Computed values

Crystal	Symmetry	Theory	Result
YTiSi	P4/nmm	r2SCAN meta-GGA	average Y Bader charge 1.52 e; average Ti Bader charge 0.85 e; average Si Bader charge -2.37 e
FrZnBP2O8	P-1	r2SCAN meta-GGA	average Fr Bader charge 0.94 e; average Zn Bader charge 1.41 e; average B Bader charge 2.47 e; average P Bader charge 3.89 e; average O Bader charge -1.57 e
YSc5Rh4	P4/mmm	r2SCAN meta-GGA	average Y Bader charge 0.03 e; average Sc Bader charge 1.39 e; average Rh Bader charge -1.74 e
Cs3RbK4Cl8	R-3m	r²SCAN+rVV10	average Cs Bader charge 0.84 e; average Rb Bader charge 0.86 e; average K Bader charge 0.86 e; average Cl Bader charge -0.85 e
Ag3V4O12	P1	r2SCAN meta-GGA	average Ag Bader charge 0.92 e; average V Bader charge 2.29 e; average O Bader charge -0.99 e
CaAuSi	Pnma	r2SCAN meta-GGA	average Ca Bader charge 1.40 e; average Au Bader charge -1.28 e; average Si Bader charge -0.12 e
LiInCl2	Ima2	r²SCAN+rVV10	average Li Bader charge 0.90 e; average In Bader charge 0.74 e; average Cl Bader charge -0.82 e
K2AuNbSe4	Fddd	r²SCAN+rVV10	average K Bader charge 0.83 e; average Au Bader charge -0.13 e; average Nb Bader charge 1.63 e; average Se Bader charge -0.79 e
Na2BeO2	P21/c	r2SCAN meta-GGA	average Na Bader charge 0.86 e; average Be Bader charge 1.73 e; average O Bader charge -1.72 e
Pd2PtAg2Au2	C2/m	r2SCAN meta-GGA	average Pd Bader charge 0.01 e; average Pt Bader charge -0.26 e; average Ag Bader charge 0.25 e; average Au Bader charge -0.13 e
AcSeS	P21/c	r²SCAN+rVV10	average Ac Bader charge 2.04 e; average Se Bader charge -0.66 e; average S Bader charge -1.38 e
Tl2AgIrCl6	Fm-3m	r²SCAN+rVV10	average Tl Bader charge 0.80 e; average Ag Bader charge 0.72 e; average Ir Bader charge 1.03 e; average Cl Bader charge -0.56 e
NaCuRhCl6	C2/c	r²SCAN+U	average Na Bader charge 0.89 e; average Cu Bader charge 1.05 e; average Rh Bader charge 1.05 e; average Cl Bader charge -0.50 e
V3Sb2	C2/m	r2SCAN meta-GGA	average V Bader charge 0.62 e; average Sb Bader charge -0.92 e
Rb2Cd2InCl7	I4/mmm	r²SCAN+rVV10	average Rb Bader charge 0.88 e; average Cd Bader charge 1.23 e; average In Bader charge 0.85 e; average Cl Bader charge -0.72 e
RuRhGa2	Fm-3m	r2SCAN meta-GGA	average Ru Bader charge -0.57 e; average Rh Bader charge -0.70 e; average Ga Bader charge 0.64 e
Sr2In7Ge	P-4m2	r2SCAN meta-GGA	average Sr Bader charge 1.43 e; average In Bader charge -0.31 e; average Ge Bader charge -0.67 e
AgBi(CO3)2	C2/c	r2SCAN meta-GGA	average Ag Bader charge 0.73 e; average Bi Bader charge 2.16 e; average C Bader charge 2.35 e; average O Bader charge -1.27 e
TaRhSi	Pnma	r2SCAN meta-GGA	average Ta Bader charge 1.32 e; average Rh Bader charge -1.17 e; average Si Bader charge -0.15 e
Sc3Ag4Si4	Immm	r2SCAN meta-GGA	average Sc Bader charge 1.58 e; average Ag Bader charge -0.55 e; average Si Bader charge -0.63 e
HfZrC	P3m1	r2SCAN meta-GGA	average Hf Bader charge 1.00 e; average Zr Bader charge 1.24 e; average C Bader charge -2.24 e
Pd3AuIn	Cmcm	r2SCAN meta-GGA	average Pd Bader charge -0.17 e; average Au Bader charge -0.35 e; average In Bader charge 0.87 e
Mn4Pd5Au	C2/m	r2SCAN meta-GGA	average Mn Bader charge 0.86 e; average Pd Bader charge -0.55 e; average Au Bader charge -0.70 e
AuInSnSe3	Cmcm	r²SCAN+rVV10	average Au Bader charge -0.13 e; average In Bader charge 1.24 e; average Sn Bader charge 1.01 e; average Se Bader charge -0.71 e
Hf2ZnAl	Amm2	r2SCAN meta-GGA	average Hf Bader charge 0.95 e; average Zn Bader charge -1.50 e; average Al Bader charge -0.40 e
Mg3Rh2P2	Pbcm	r2SCAN meta-GGA	average Mg Bader charge 1.61 e; average Rh Bader charge -1.25 e; average P Bader charge -1.17 e
Pt3AuBi8	R-3	r²SCAN+rVV10	average Pt Bader charge -0.85 e; average Au Bader charge -0.68 e; average Bi Bader charge 0.41 e
SrPd2AlSn	P4/nmm	r2SCAN meta-GGA	average Sr Bader charge 1.41 e; average Pd Bader charge -1.45 e; average Al Bader charge 1.38 e; average Sn Bader charge 0.12 e
SrAcNpN4	I4mm	r2SCAN meta-GGA	average Sr Bader charge 1.53 e; average Ac Bader charge 2.08 e; average Np Bader charge 2.37 e; average N Bader charge -1.50 e
CrZrTiO6	P42nm	r²SCAN+U	average Cr Bader charge 2.12 e; average Zr Bader charge 2.71 e; average Ti Bader charge 2.42 e; average O Bader charge -1.21 e
CaGa2Se4	Fddd	r2SCAN meta-GGA	average Ca Bader charge 1.56 e; average Ga Bader charge 1.09 e; average Se Bader charge -0.93 e
Sc12GaAl3	P4/mmm	r2SCAN meta-GGA	average Sc Bader charge 0.93 e; average Ga Bader charge -2.37 e; average Al Bader charge -2.37 e